Calculated properties

PBEsol on r2SCAN geometries gives interstitial H (4.2 Å into the monoclinic HfO2(010) from the electrode's outer plane; nearest its centre are H at 0.0 Å, Hf at 2.0 Å and Hf at 2.0 Å) in a stack of TiN(001)/HfO₂(010)/TiN(001) heterostructure with HfO₂ in the monoclinic phase (remark: atoms' shifts narrowly missed their lab check; one small model of the interface; the stack has a lower, rebuilt form; includes a wider rearrangement of the stack; atoms move off their sites) a defect-induced ΔEB(Hf 4f) (initial state, one atom 3.6 Å from the defect center, lower of 2 distinct values there) of -0.47 eV, a mean initial-state Hf 4f core-electron binding energy shift (ΔCEBE) induced by the defect on 2 atoms lying 3.6 Å from its centre, the higher in value of 2 classes at that radius of 0.07 eV and a defect-induced initial-state O 1s CLS of a single atom at 3.8 Å from the centre of the defect of -0.33 eV.